r²SCAN+rVV10 run on monoclinic Ca₄AsBr₅ (space group C2/m) finished: K/μ = 1.64, longitudinal elastic wave velocity (vl) = 3.66 km/s, transverse speed of sound = 2.12 km/s, mean acoustic wave velocity = 2.36 km/s, TD = 225 K, minimum lattice thermal conductivity = 0.45 W/(m K)
r²SCAN+rVV10 run on Sr3GeSe4 (space group Pmm2) finished: K/μ = 1.73, longitudinal elastic wave velocity (vl) = 4.16 km/s, transverse speed of sound = 2.38 km/s, mean acoustic wave velocity = 2.65 km/s, TD = 256 K, minimum lattice thermal conductivity = 0.53 W/(m K)
r2SCAN run on tetragonal Cu₂NbTiGe₄ (space group P4mm) (remark: metallic, and in good metals electrons carry most of the heat) finished: K/μ = 1.58, longitudinal elastic wave velocity (vl) = 5.78 km/s, transverse speed of sound = 3.38 km/s, mean acoustic wave velocity = 3.75 km/s, TD = 453 K, minimum lattice thermal conductivity = 1.1 W/(m K)
r2SCAN run on hexagonal AlCuLu (space group P6̄2m) (remark: metallic, and in good metals electrons carry most of the heat) finished: K/μ = 2.02, longitudinal elastic wave velocity (vl) = 4.44 km/s, transverse speed of sound = 2.43 km/s, mean acoustic wave velocity = 2.70 km/s, TD = 308 K, minimum lattice thermal conductivity = 0.76 W/(m K)
r2SCAN run on tetragonal Au₂Cu₅Si (space group I4/mmm) (remark: metallic, and in good metals electrons carry most of the heat) finished: K/μ = 4.62, longitudinal elastic wave velocity (vl) = 4.20 km/s, transverse speed of sound = 1.72 km/s, mean acoustic wave velocity = 1.95 km/s, TD = 246 K, minimum lattice thermal conductivity = 0.76 W/(m K)
r2SCAN run on Sc4Ga3Al (space group Pmm2) (remark: metallic, and in good metals electrons carry most of the heat) finished: K/μ = 1.75, longitudinal elastic wave velocity (vl) = 5.73 km/s, transverse speed of sound = 3.27 km/s, mean acoustic wave velocity = 3.63 km/s, TD = 397 K, minimum lattice thermal conductivity = 0.92 W/(m K)
r2SCAN run on orthorhombic Al₂La₃ (space group Immm) (remark: metallic, and in good metals electrons carry most of the heat) finished: K/μ = 1.75, longitudinal elastic wave velocity (vl) = 3.93 km/s, transverse speed of sound = 2.24 km/s, mean acoustic wave velocity = 2.49 km/s, TD = 240 K, minimum lattice thermal conductivity = 0.49 W/(m K)
r²SCAN+rVV10 run on monoclinic SnBr₄·5H₂O (space group C2/c) finished: K/μ = 2.20, longitudinal elastic wave velocity (vl) = 2.96 km/s, transverse speed of sound = 1.57 km/s, mean acoustic wave velocity = 1.76 km/s, TD = 221 K, minimum lattice thermal conductivity = 0.60 W/(m K)